Sr$_5$Au$_2$Zn in I4/mcm by r²SCAN => sizes of spin moments (with spin-orbit coupling, Zn) 0.23 μB, net spin moment (with spin-orbit coupling) 0.13 μB per formula unit
VTe2 in P-6m2 by r2SCAN+rVV10 => sizes of spin moments (with spin-orbit coupling, V) 1.27 μB
MnPdTe$_3$ in Pm by r2SCAN+rVV10 => sizes of spin moments (with spin-orbit coupling, Mn) 3.87 μB, net spin moment (with spin-orbit coupling) 3.40 μB per formula unit
KNpO$_2$(CO$_3$) in P6$_3$/mmc by r²SCAN => sizes of spin moments (with spin-orbit coupling, Np) 1.48 μB
CuFeI$_4$ in I$\bar{4}$ by r2SCAN+U+rVV10 => sizes of spin moments (with spin-orbit coupling, Fe) 3.75 μB
Yb$_2$WO$_6$ in P2/c by r²SCAN => sizes of spin moments (with spin-orbit coupling, Yb) 0.86 μB, net spin moment (with spin-orbit coupling) 1.84 μB per formula unit
K$_2$Pu$_2$Cl$_7$ in Cmmm by r2SCAN+U => sizes of spin moments (with spin-orbit coupling, Pu) 5.01 μB, net spin moment (with spin-orbit coupling) 10.73 μB per formula unit
CrNi5Ir2 in Pbam by r²SCAN => sizes of spin moments (with spin-orbit coupling, Ir) 0.24 μB, net spin moment (with spin-orbit coupling) 3.36 μB per formula unit
CuRuTeO$_6$ in C2/c by r²SCAN => sizes of spin moments (with spin-orbit coupling, Cu) 0.59 μB, sizes of spin moments (with spin-orbit coupling, Ru) 1.20 μB, net spin moment (with spin-orbit coupling) 2.99 μB per formula unit
Y$_3$Ni$_8$Ir in R$\bar{3}$m by r²SCAN => sizes of spin moments (with spin-orbit coupling, Ni) 0.37 μB, net spin moment (with spin-orbit coupling) 2.31 μB per formula unit
Tl3CeF6 in P2_1/c by r2SCAN+U => sizes of spin moments (with spin-orbit coupling, Ce) 0.92 μB, net spin moment (with spin-orbit coupling) 0.99 μB per formula unit
NiAuF$_5$ in C2/c by r2SCAN+U => sizes of spin moments (with spin-orbit coupling, Ni) 1.73 μB
Hf2V3Cr in R-3m by r²SCAN => sizes of spin moments (with spin-orbit coupling, Hf) 0.14 μB, sizes of spin moments (with spin-orbit coupling, V) 1.01 μB, sizes of spin moments (with spin-orbit coupling, Cr) 2.18 μB, net spin moment (with spin-orbit coupling) 1.93 μB per formula unit
PdPaF$_6$ in P$\bar{1}$ by r2SCAN+rVV10 => sizes of spin moments (with spin-orbit coupling, Pd) 0.78 μB, net spin moment (with spin-orbit coupling) 0.99 μB per formula unit
YScI$_4$ in P2/m by r2SCAN+rVV10 => sizes of spin moments (with spin-orbit coupling, Sc) 0.57 μB, net spin moment (with spin-orbit coupling) 0.00 μB per formula unit
WMo$_2$O$_6$ in P4$_2$/mnm by r2SCAN+U => sizes of spin moments (with spin-orbit coupling, Mo) 1.67 μB
Hg$_2$PdNpO$_6$ in C2/m by r2SCAN+U => sizes of spin moments (with spin-orbit coupling, Np) 0.93 μB
PbNi6Mn2Te3O18 in P63/m by r2SCAN+U => sizes of spin moments (with spin-orbit coupling, Ni) 1.68 μB, sizes of spin moments (with spin-orbit coupling, Mn) 4.21 μB
AgMnI$_4$ in I$\bar{4}$ by r2SCAN+U+rVV10 => sizes of spin moments (with spin-orbit coupling, Mn) 4.42 μB, net spin moment (with spin-orbit coupling) 4.19 μB per formula unit
YFe$_6$Sn$_6$ in Immm by r²SCAN => sizes of spin moments (with spin-orbit coupling, Fe) 2.72 μB
Mg3NpO6 in R-3 by r²SCAN => sizes of spin moments (with spin-orbit coupling, Np) 0.94 μB
PuScSn$_6$ in P4/mmm by r²SCAN => sizes of spin moments (with spin-orbit coupling, Pu) 5.03 μB
PbTcCl6 in C2/m by r2SCAN+rVV10 => sizes of spin moments (with spin-orbit coupling, Tc) 2.00 μB
Zr4CoNiSb2 in Pm by r²SCAN => sizes of spin moments (with spin-orbit coupling, Co) 1.25 μB
Cs$_2$WF$_6$ in P$\bar{3}$m1 by r2SCAN+U => sizes of spin moments (with spin-orbit coupling, W) 0.92 μB, net spin moment (with spin-orbit coupling) 1.93 μB per formula unit
RuPd$_4$Pt$_5$ in P4/mmm by r²SCAN => sizes of spin moments (with spin-orbit coupling, Pd) 0.00 μB, sizes of spin moments (with spin-orbit coupling, Pt) 0.00 μB
Ra$_2$AmOsO$_6$ in Fm$\bar{3}$m by r²SCAN => sizes of spin moments (with spin-orbit coupling, Am) 4.89 μB, sizes of spin moments (with spin-orbit coupling, Os) 1.21 μB, net spin moment (with spin-orbit coupling) 2.92 μB per formula unit
V$_{14}$WFe in Cmmm by r²SCAN => sizes of spin moments (with spin-orbit coupling, W) 0.15 μB, sizes of spin moments (with spin-orbit coupling, Fe) 1.77 μB, net spin moment (with spin-orbit coupling) 2.78 μB per formula unit
CaAcOsO$_6$ in P312 by r²SCAN => sizes of spin moments (with spin-orbit coupling, Os) 0.42 μB, net spin moment (with spin-orbit coupling) 0.93 μB per formula unit
Na$_3$UV$_2$S$_6$ in C2/m by r²SCAN => sizes of spin moments (with spin-orbit coupling, U) 1.62 μB, sizes of spin moments (with spin-orbit coupling, V) 2.23 μB, net spin moment (with spin-orbit coupling) 6.91 μB per formula unit
CsUSe$_3$ in Pm$\bar{3}$m by r2SCAN+rVV10 => sizes of spin moments (with spin-orbit coupling, U) 1.21 μB
TcICl3 in Cc by r2SCAN+rVV10 => sizes of spin moments (with spin-orbit coupling, Tc) 1.80 μB